First-principles data

Task: estimate the RPBE//rev-vdW-DF2 result for 1-dimethylamino-2-propoxide (dmap*) + HCOOH* → 1-dimethylamino-2-propanol (Hdmap*) + HCOO* on Ni(111) (Hdmap: 1-dimethylamino-2-propanol, dmap: 1-dimethylamino-2-propoxide) (remark: no saddle was found on the path).
Answer: E_max(proposed path) − ΣE(separately adsorbed reactants) 0.67 eV